Calculated properties

Crystal & System & Functional & Rh-C bond length in the transition state (breaking bond) [Å] & ν_imag of the transition state (magnitude, slab frozen) [cm⁻¹] & net adsorbate charge at the transition state from Bader analysis [e] & Zero-point energy correction to the forward activation energy [eV] \\
\hline
reaction Rh(C2H4)2(acac)* → Rh(C2H4)(acac)* + C2H4* on Rh(211) precovered with 4.5 Si per nm² & 1.78 nm² cell, acac: acetylacetonate & rev-vdW-DF2 & 2.62 & 194 & -2.10 & -0.07 \\